Calculated properties

- Na2FeSe2 (space group Ibam), double counting: following, kelvin: 600: PBEsol+DMFT at 600 K magnetic ions' share of the states at the poorer edge of that gap 74 %
- MnBe2B2 (space group I4/mmm): r²SCAN largest atomic moment 2.92 μB, magnetisation 0.00 T, size of the spin polarisation at Fermi level 0.0 %, lead of parallel spins over the best other order -81 meV per magnetic atom
- LiNbO3-type ReLiO<sub>3</sub>: PBE volume 10.3 Å³/atom
- HgSi<sub>2</sub>O<sub>4</sub>Cl<sub>2</sub> (space group R-3m, No. 166): r2SCAN+rVV10 shear modulus 14 GPa, Young's modulus 37 GPa
- B2 silver monofluoride: HSE06 formation energy -1.01 eV/atom [experimental value: AgF (Fm-3m): formation enthalpy = -203.8 kJ/mol, or -1.0559 eV/atom (298 K)]
- Re<sub>2</sub>KP<sub>2</sub> (space group I4/mmm, No. 139): r²SCAN density 7.63 g/cm³, energy above competing phases 82 meV/atom, cohesive energy 4.87 eV/atom, states at Fermi level 0.75 per eV per atom
- Pt<sub>5</sub>PdUTh (space group P4/mmm, No. 123): r2SCAN+rVV10 density 17.81 g/cm³, energy above competing phases 22 meV/atom, cohesive energy 6.88 eV/atom, states at Fermi level 0.49 per eV per atom
- Ac1 Cl2 O2 Y1 (space group Imma): r²SCAN density 5.88 g/cm³, energy above competing phases 32 meV/atom, cohesive energy 6.09 eV/atom
- TlSrI3 (space group R3c): PBE volume 49.3 Å³/atom
- Fe<sub>3</sub>Na<sub>5</sub>O<sub>8</sub> (space group P4<sub>3</sub>2<sub>1</sub>2, No. 96): r2SCAN+U formation energy -1.66 eV/atom
- Na4FeO5 (space group P-1): r2SCAN+U mass that the first step gives off as O2 7.0 %
- Pt<sub>3</sub>Tl<sub>2</sub>S<sub>4</sub> (space group P2/m, No. 10): r2SCAN+rVV10 magnetic moment 0.00 μB/atom